Computed values

compound, space group, method, remark, result
CuHf2As3, No. 115, r2SCAN meta-GGA, -, cell volume per atom 18.0 Å³/atom
CsAtF2, No. 166, r2SCAN meta-GGA, -, average Bader charge of Cs 0.93 e; average Bader charge of At 0.59 e; average Bader charge of F -0.76 e
MnMg3O4, No. 139, r2SCAN+U, -, conduction-band effective mass parallel to the ab plane 0.35 m_0; conduction-band effective mass along c 0.36 m_0
Pd2ScSi2, No. 139, r2SCAN meta-GGA, -, 400–700 nm absorption cross section per volume of a sphere in water in the small-particle limit 22 μm²/μm³; 700–1350 nm absorption cross section per volume of a sphere in water in the small-particle limit 5.5 μm²/μm³
Ca5As3F, No. 140, r2SCAN meta-GGA, -, energy separation ΔE to the next valence band 0.00 eV
CsFeS2O8, No. 164, r2SCAN+U, -, largest sphere-integrated spin magnetic moment 4.08 μ_B
ScGdBa3S6, No. 167, r2SCAN+rVV10, -, average Bader charge of Ba 1.49 e; average Bader charge of Gd 1.89 e; average Bader charge of Sc 1.85 e; average Bader charge of S -1.37 e
C16H26Cl4N2O8Pt, No. 2, r2SCAN+rVV10 shifted to the HSE06 gap, -, zero-frequency electronic refractive index 1.76; high-frequency dielectric constant 3.11; index of refraction at 589 nm 1.80; Δn(λ → ∞) 0.277; birefringence (λ = 589 nm) 0.318; Abbe value 25
Ga2ZnRh4Cr, No. 123, r2SCAN meta-GGA, -, principal component of the electric field gradient at the chromium site 1.06 ×10²¹ V/m²; EFG asymmetry parameter η at the Cr site 0.22; Cr quadrupolar coupling magnitude 3.83 MHz; highest ν_NQR(Cr) 1.93 MHz; principal component of the electric field gradient at the rhodium site 2.70 ×10²¹ V/m²; EFG asymmetry parameter η at the Rh site 0.61
BaMgPdGa2, Imm2, r2SCAN meta-GGA, -, barium 5d density of states at the Fermi energy per eV per barium atom 0.46; palladium 4d density of states at the Fermi energy per eV per palladium atom 0.20; gallium 4s density of states at the Fermi energy per eV per gallium atom 0.049; gallium 4p density of states at the Fermi energy per eV per gallium atom 0.53
CoZn2F6, No. 15, r2SCAN+U, -, average on-site plus induced spin moment μ_s per Co 3 μ_B
U3TlO9, No. 65, HSE06 hybrid DFT, -, largest unsigned sphere-projected magnetic moment among uranium sites 0.88 μ_B
C5H9EuN2O8, C2221, HSE06 hybrid DFT, -, electron DOS mass m_de 16 m_0; effective conduction band density of states (300 K) 1.6e+21 cm⁻³; effective mass of a hole (m*_h) 5.3 m_0; hole effective mass along the lightest direction 2.7 m_0; largest principal hole effective mass 15 m_0; m_h* (DOS) 3.6 m_0
WNaKF6, No. 163, r2SCAN + SOC, "may be wrong, to judge by measurements", spin-only magnetisation 0.15 T
C4H4CoN2O6V2, C2/c, r2SCAN+rVV10, -, largest sphere-integrated spin magnetic moment 2.49 μ_B; mean spin-splitting energy over the uppermost 1 eV of the occupied bands 0.018 eV; average spin splitting within 1 eV above the conduction band minimum 0.029 eV; ΔE (lowest non-altermagnetic order minus lowest altermagnetic order) 0.6 meV per magnetic atom
AlScCaSiO6, No. 5, r2SCAN meta-GGA, -, effective hole mass along a direction 18° from the a axis 9.3 m_0; hole eff. mass (b direction) 13 m_0; valence-band hole effective mass at an angle of 18° to the reciprocal axis c* 19 m_0